Calculated properties

Ge, arsenic-silicon pair (As_Ge–Si_Ge), at the measured lattice, charge +1, C3v symmetry, local vibrational mode: the 2nd highest of 2, mainly a stretch of As-Si | hybrid DFT (HSE06) | harmonic vibrational frequency (64-site supercell, single k-point): 361 cm-1
hydroxylated monoclinic HfO2(-111) slab carrying 2.3 bridging and 2.3 terminal OH groups per square nanometer, band of the symmetric Mo-O stretch of O bonded to Hf and Mo (one mode per cell) at the reacting site after the step O-H* + MoO2Cl2 → O-MoO2Cl* + HCl, simulation cell of 1.3 nm² | rev-vdW-DF2 (remark: such values missed their lab check in r2SCAN+rVV10; the product may have lower forms) | harmonic vibrational frequency: 851 cm-1
cubic Sc2O3, nitrogen-vacancy pair (N_O–V_Sc), charge -3, C1 symmetry, local vibrational mode: the only one found about its light atoms, mainly a stretch of Sc-N | PBEsol at r2SCAN's lattice (remark: its lab check passed, but had no case like this; the defect has a further local mode, which wasn't calculated; may lie within the host's longitudinal optical band) | harmonic frequency: 696 cm-1
Mo(110), with half a layer of O in threefold hollows (2×1), band of the wag of NH2 bonded to two Mo (one mode per cell) at the reacting site after the step NH3 → NH2* + H* (NH3 dissociates at a bond to H), 1.1 nm² cell | r2SCAN+rVV10 (remark: such values missed their lab check in r2SCAN+rVV10; the product may have lower forms) | harmonic vibrational frequency: 769 cm-1 | ω_harm (D in place of H): 593 cm-1
α-cristobalite SiO2(101) surface with 4.9 single silanol groups per nm², band of the torsion of OH bonded to Si (one mode per cell) at the reacting site after the step O-HfBr3* + H → O-HfBr2* + HBr (earlier: HfBr4 binds at O-H and loses Br as HBr), simulation cell of 1.6 nm² | DFT (PBEsol) (remark: such values missed their lab check in r2SCAN+rVV10; the product may have lower forms) | harmonic vibrational frequency: 489 cm-1
β-Si3N4(0001) with 6.0 NH2 and 6.0 NH per nm², band of the Si-N stretch of NH2 bonded to Hf and Si (one mode per cell) at the reacting site after the step N-Hf(NH2)(NMe2)2* + NH3 → N-Hf(NH2)2(NMe2)* + HNMe2 (earlier: Hf(NMe2)4 binds at N-H and loses NMe2 as HNMe2, then NH3 replaces the grafted group's NMe2 with NH2, releasing HNMe2), 1.5 nm² cell | DFT (PBEsol) (remark: such values missed their lab check in r2SCAN+rVV10; another conformer than in r2SCAN+rVV10; the product may have lower forms) | harmonic vibrational frequency: 775 cm-1
bare Ru(0001) surface, band of the bend of CH bonded to two C and Ru (the 6th highest in wavenumber of 6 such; 3 modes per cell) at the reacting site before the step C5H5* → C5H4* + H* (earlier: Cp is adsorbed alone), simulation cell of 1.0 nm² | DFT (PBEsol) (remark: such values missed their lab check in r2SCAN+rVV10) | intensity-weighted mean harmonic frequency: 728 cm-1
AlN, boron-lithium pair (B_Al–Li_Al), charge -1, C1 symmetry, local vibrational mode: the only one found about its light atoms, mostly of atoms other than the defect's B and Li, in a phonon gap | HSE06 at r2SCAN's lattice (remark: its lab check passed, but had no case like this; further local modes may be missing) | harmonic frequency: 595 cm-1
otherwise H-terminated Si(110), band of the Si-H stretch of SiH bonded to three Si (mixed with the antisymmetric Ge-H stretch of GeH3 bonded to Ge; 2 modes per cell) at the reacting site after the step Ge2H6(g) → GeH3* + GeH3* (at two bonded surface atoms (bare Ge and bare Ge)), simulation cell of 1.3 nm² | DFT (PBEsol) (remark: the product may have lower forms) | intensity-weighted mean harmonic frequency: 2095 cm-1
hydroxylated monoclinic ZrO2(-111) (bridging OH density 4.5 nm⁻²), band of the Hf-O stretch of O bonded to Hf and three Zr (mixed with the Zr-O stretch of O bonded to Hf and three Zr; Zr-O stretch of O bonded to Hf and Zr; one mode per cell) at the reacting site before the step O-HfCl3* + H2O → O-HfCl2(OH)* + HCl (earlier: HfCl4 binds at O-H and loses Cl as HCl), simulation cell of 1.3 nm² | rev-vdW-DF2 (remark: such values missed their lab check in r2SCAN+rVV10; less sure, as it couples to atoms that were held) | harmonic vibrational frequency: 514 cm-1
bare Co(0001) surface, band of the antisymmetric Co-O stretch of O bonded to three Co and Mo (one mode per cell) at the reacting site after the step MoOCl4 → MoOCl3* + Cl*, simulation cell of 0.8 nm² | r2SCAN+rVV10 (remark: such values missed their lab check in r2SCAN+rVV10; the product may have lower forms) | harmonic vibrational frequency: 358 cm-1
bare Rh(111) surface, band of the antisymmetric deformation of CH3 bonded to O (2 modes per cell) at the reacting site before the step OMe* → O* + CH3* (earlier: OMe is adsorbed alone), simulation cell of 1.0 nm² | DFT (PBEsol) (remark: such values missed their lab check in r2SCAN+rVV10) | intensity-weighted mean harmonic frequency: 1399 cm-1